{"compound": "monoclinic InGaZnO4", "space_group": "P2/m, #10", "system": "defect pair of Li incorporated on the Zn sublattice and Mg incorporated on the Zn sublattice, Ga and Zn ordered in rows, charge -1, atom: O with 2 Ga at 1.87 Å, 1 Li at 2.03 Å and 1 Mg at 2.15 Å, 2.0 Å from the defect", "method": "r²SCAN ΔSCF", "remark": "such values missed their lab check", "O 1s core-level shift relative to the same site in the perfect crystal [eV]": -0.62, "O 1s XPS chemical shift vs. the mean of all oxygen sites in the defect-free crystal [eV]": -0.36, "initial-state contribution to the O 1s core-level shift relative to the same site in the perfect crystal [eV]": -0.85, "final-state term of the O 1s CLS (referenced to the equivalent site in the defect-free bulk) [eV]": 0.23}
{"compound": "hydroxylated α-quartz SiO2(0001) (9.7 geminal OH/nm²)", "system": "reacted W(NtBu)2(NMe2)2 (turned into C12H31N4W (with H from the slab, on O)), coverage = 0.70/nm2", "method": "r²SCAN on r²SCAN+rVV10 geometries", "remark": "other products may be lower", "change in the vacuum energy level from the adsorbate-free to the adsorbate-covered surface [eV]": -0.71}